La1 N2 Pa1 Se1 in P4mm, no. 99
functional: r2SCAN
calculated band-gap energy: 2.34 eV

LiAl7Si2N10 in P21
functional: DD-r2SCANH
calculated band-gap energy: 6.53 eV

Br4 Ca1 I2 Tl4 in P4/mnc, no. 128
functional: r2SCAN+rVV10
calculated band-gap energy: 2.32 eV

cubic RbCaBr3
functional: r2SCAN+rVV10
calculated band-gap energy: 4.76 eV

Ge1 Li2 O4 Sr1 in I-42m, no. 121
functional: HSE06
calculated band-gap energy: 6.08 eV

H1 S1 Tl1 in P21/m, no. 11
functional: DD-r2SCANH with spin-orbit coupling
calculated band-gap energy: 1.71 eV

Ba1 Ga1 O7 Y1 Zn3 in P63mc, no. 186
functional: HSE06
calculated band-gap energy: 4.06 eV

Ba1 Cr1 S2 in P4/nmm, no. 129
functional: HSE06
calculated band-gap energy: 1.10 eV

Ca2 N1 Nb1 O3 in P212121, no. 19
functional: r2SCAN+rVV10
calculated band-gap energy: 1.90 eV

Y5Ir2Pb in I4/mcm
functional: r2SCAN+rVV10
calculated band-gap energy: 0.00 eV

Al1 O3 Rh1 in R3m, no. 160
functional: HSE06
calculated band-gap energy: 3.83 eV

Br3 Ca1 I1 Sr1 in P21/c, no. 14
functional: r2SCAN+rVV10
calculated band-gap energy: 4.64 eV

NaCl-type CsI
functional: DD-r2SCANH with spin-orbit coupling
calculated band-gap energy: 6.27 eV
experiment: CsI (phase not stated): band gap 6.2 eV (Tl-activated, approximate)

B2 Ba1 Hf1 O6 in R-3, no. 148
functional: DD-r2SCANH with spin-orbit coupling
calculated band-gap energy: 8.40 eV

Br2 In1 K1 in R-3m, no. 166
functional: HSE06
calculated band-gap energy: 3.46 eV

Cl4 Ge1 Tl2 in Aea2, no. 41
functional: r2SCAN+rVV10
calculated band-gap energy: 3.25 eV

Cl6 Mo4 S8 Zn3 in P312, no. 149
functional: HSE06
calculated band-gap energy: 2.28 eV

Ir4 Se1 Te7 in P3m1, no. 156
functional: r2SCAN+rVV10
calculated band-gap energy: 0.00 eV

Cd1 Te1 Y1 in P4/nmm, no. 129
functional: r2SCAN
calculated band-gap energy: 0.00 eV

Cl1 La3 O8 Si2 in C2/c, no. 15
functional: HSE06
calculated band-gap energy: 6.92 eV

Ga1 Mo1 Ti2 in Fm-3m, no. 225
functional: r2SCANh
calculated band-gap energy: 0.00 eV

Al1 Na1 O8 Si3 in P-4, no. 81
functional: r2SCAN
calculated band-gap energy: 5.87 eV

NaPdSb in Cmcm
functional: r2SCAN
calculated band-gap energy: 0.00 eV

LaSbS3 in Pna21
functional: HSE06
calculated band-gap energy: 1.88 eV